Formula; Symmetry; Method; Result
HfFePd6; P4/mmm; r2SCAN; ΔH_f -0.52 eV atom⁻¹
Hg₂Zn₂OF₆; Fd3̄m, #227; r2SCAN; "density of states effective mass for electrons 0.37 m_0; N_C (300 K) 5.6e+18 cm^-3; energy separation to the next conduction band 3.51 eV; hole effective mass 3.6 m_0; hole density-of-states effective mass 12 m_0; valence-band effective DOS at 300 K 1e+21 cm^-3"